DFT results

With WC, we obtain for V$_{2}$B (I4/mcm) (under 20 GPa) a DOS within ~0.2 eV of E$_{F}$ of 0.582 states/eV per atom.
With EAM (force field), we obtain for Al$_{2}$Pd$_{5}$Mg (I4/mmm) (remark: doubtful: it relaxed to a cell whose proportions differ from the given one's by over 8%; without LO-TO splitting) a highest optical phonon frequency at Γ of 343 1/cm.
With DFT-PBEsol, we obtain for CuNi$_{2}$Al$_{4}$Co (P4mm) a B$_{0}$ of 164 GPa.
Calculations on CdCo$_{3}$Ca$_{2}$ (R-3m) with HSEsol yield a net spin moment of 0.84 μB/atom.
Calculations on Ir4SiGe (Pmn21) with DFT-PBEsol yield a formation energy per atom of -0.30 eV atom⁻¹.
Calculations on PdPtCo$_{2}$ (P4/mmm) (spin-polarized, FM) with DFT (LDA) yield a DOS within ~0.4 eV of E$_{F}$ of 1.236 states/eV per atom, a degree of spin polarisation around E$_{F}$ of -56.43 % and a maximum site-projected spin moment of 1.848 μ_B.
With DFT-PBEsol, we obtain for Ruddlesden–Popper SRO327 (I4/mmm) a formation energy per atom of -2.08 eV atom⁻¹.
Calculations on Nb4W2Mo3 (P-3m1) with PET-OMAD-S (machine-learned potential) yield a V/N of 16.3 Å³/atom.
With LDA (VWN), we obtain for CuCo$_{7}$ (Fm-3m) a net spin moment of 1.35 μB/atom.
Calculations on ZnSrGe$_{2}$O$_{6}$ (R-3) with PBEsol+D3(BJ)+U (remark: doubtful) yield a directional harmonic mean hole mass ⟨1/m$_{h}$*⟩⁻¹ of 1.929 m0.
Calculations on Ga$_{3}$Mn$_{2}$ (P-3m1) with PET-OMat-S (machine-learned potential) (remark: without LO-TO splitting) yield a highest optical phonon frequency at Γ of 257 1/cm.
Calculations on Zn$_{3}$MgSe$_{2}$Te$_{2}$ (Cmmm) with MACE-MPA-0 (machine-learned potential) (remark: without LO-TO splitting) yield a highest optical phonon frequency at Γ of 225 1/cm.
Calculations on PdPt$_{2}$Ni$_{2}$Ru (I-4m2) with DFT-PBEsol yield a V/N of 13.2 Å³/atom.
Calculations on Te$_{3}$Se$_{4}$ (C2/m) (under 3 GPa) with r2SCAN+D3(BJ) yield a DOS within ~0.2 eV of E$_{F}$ of 0.158 states/eV per atom.
Calculations on AlCr$_{2}$LuO$_{6}$ (R3) with WC (remark: doubtful: it includes the strain energy of another functional's geometry) yield a formation energy per atom of -2.79 eV atom⁻¹.
Calculations on AlTi$_{3}$N$_{2}$ MAX phase with HSEsol yield a V/N of 11.4 Å³/atom.